{"compound": "HfNbMn2", "space_group": "P4/mmm", "system": "(110) surface, 4.3 Å film", "method": "DFT-PBEsol", "surface energy per unit area [J/m2]": 2.41}
{"compound": "(100) V2MoO6 surface", "space_group": "P4_2/mnm", "system": "9.3 Å thick film", "method": "WC", "remark": "doubtful: it includes the strain energy of another functional's geometry", "surface energy per unit area [J/m2]": 1.00}
{"compound": "GaP", "space_group": "R-3m", "system": "(0001) surface, 19.1 Å film", "method": "PBEsol+D3", "remark": "doubtful: it includes the strain energy of another functional's geometry", "surface energy per unit area [J/m2]": 1.86, "measured": "GaP (F-43m): surface energy 0.94 J/m² ((110) face, fracture energy, fracture experiments)"}
{"compound": "(100) Rb2NiBr5 surface", "space_group": "I4mm", "system": "14.9 Å thick film", "method": "r²SCAN+rVV10", "remark": "doubtful: it includes the strain energy of another functional's geometry", "surface energy per unit area [J/m2]": 0.20}
{"compound": "(110) ScZrZn2 surface", "space_group": "P4/mmm", "system": "6.9 Å thick film", "method": "DFT (r2SCAN)", "surface energy per unit area [J/m2]": 1.58}
{"compound": "(010) Al3As2Sb surface", "space_group": "Pmn2_1", "system": "12.4 Å thick film", "method": "sX-LDA", "remark": "doubtful: it includes the strain energy of another functional's geometry", "surface energy per unit area [J/m2]": 0.78}
{"compound": "CsK2At3", "space_group": "P-3m1", "system": "(10-10) surface, 9.0 Å film", "method": "DFT-PBEsol", "surface energy per unit area [J/m2]": 0.23}
{"compound": "(001) La8Al2Ge surface", "space_group": "C2/m", "system": "13.4 Å thick film", "method": "PET-OMAD-S (machine-learned potential)", "surface energy per unit area [J/m2]": 0.69}
{"compound": "(11-20) mitrofanovite Pt3Te4 surface", "space_group": "R-3m", "system": "10.0 Å thick film", "method": "DFT (r2SCAN)", "surface energy per unit area [J/m2]": 0.89}
{"compound": "(10-10) ZrNiGa surface", "space_group": "P-62m", "system": "17.7 Å thick film", "method": "PET-MAD-S 1.6 (machine-learned potential)", "surface energy per unit area [J/m2]": 2.26}
{"compound": "Ag2SiAs2", "space_group": "I-42d", "system": "(110) surface, 14.4 Å film", "method": "hybrid DFT (HSE06)", "surface energy per unit area [J/m2]": 0.45}
{"compound": "(001) Y2AgSe surface", "space_group": "Cmcm", "system": "8.3 Å thick film", "method": "HISS", "remark": "doubtful: it includes the strain energy of another functional's geometry", "surface energy per unit area [J/m2]": 1.04}
{"compound": "(010) Ti3Ir surface", "space_group": "Immm", "system": "4.4 Å thick film", "method": "PET-OMat-S (machine-learned potential)", "surface energy per unit area [J/m2]": 1.90}
{"compound": "(0001) Ti2Mo5 surface", "space_group": "R-3m", "system": "19.1 Å thick film", "method": "EAM (force field)", "surface energy per unit area [J/m2]": 2.46}
{"compound": "(11-20) Sc4SnC2Se surface", "space_group": "P-6m2", "system": "8.5 Å thick film", "method": "hybrid DFT (HSE06)", "remark": "doubtful: it includes the strain energy of another functional's geometry", "surface energy per unit area [J/m2]": 1.53}
{"compound": "Mg2MnPd3", "space_group": "P-3m1", "system": "(10-10) surface, 7.6 Å film", "method": "hybrid DFT (HSE06)", "remark": "not the ground state; doubtful: it includes the strain energy of another functional's geometry", "surface energy per unit area [J/m2]": 1.36}
{"compound": "(100) KLiCrO4 surface", "space_group": "I-4", "system": "13.8 Å thick film", "method": "PET-MAD-S 1.6 (machine-learned potential)", "surface energy per unit area [J/m2]": 0.26}
{"compound": "(010) K2PbSSe surface", "space_group": "P2_1/m", "system": "6.5 Å thick film", "method": "PET-OMat-S (machine-learned potential)", "surface energy per unit area [J/m2]": 0.20}
{"compound": "Co2AuCuSn4", "space_group": "P-3m1", "system": "(10-10) surface, 7.0 Å film", "method": "SevenNet-0 (machine-learned potential)", "surface energy per unit area [J/m2]": 0.80}
{"compound": "(11-20) CaZnSbH surface", "space_group": "R-3m", "system": "10.8 Å thick film", "method": "DFT-PBEsol", "surface energy per unit area [J/m2]": 0.56}
{"compound": "(010) Sc3CoAg2 surface", "space_group": "Cmmm", "system": "6.8 Å thick film", "method": "SevenNet-l3i5 (machine-learned potential)", "surface energy per unit area [J/m2]": 1.02}
{"compound": "(110) In2SbTe surface", "space_group": "P4/mmm", "system": "12.2 Å thick film", "method": "MS-B86bl", "remark": "doubtful: it includes the strain energy of another functional's geometry", "surface energy per unit area [J/m2]": 0.21}
{"compound": "(101) ThAsS surface", "space_group": "P4/nmm", "system": "10.7 Å thick film", "method": "DFT-PBEsol", "surface energy per unit area [J/m2]": 0.98}
{"compound": "PtPd5", "space_group": "P-6m2", "system": "(11-20) surface, 8.2 Å film", "method": "PET-OMAD-S (machine-learned potential)", "surface energy per unit area [J/m2]": 1.89}